Calculated properties

At the r2SCAN-D4//ωB97X-D3(BJ) level, the gas-phase dissociative ionization e⁻ + ZrCp(NMe2) → Zr(NMe2)⁺ (rearranged) + Cp + 2 e⁻ (remark: not checked against measurements) shows a thermodynamic threshold energy at 0 K of 9.97 eV.
At the ωB97M-V//ωB97X-D3(BJ) level, the reaction ZnHCl(g) + e⁻ → ZnCl(g) + H⁻(g) (remark: not checked against measurements) shows a thermodynamic threshold energy at 0 K of 2.66 eV.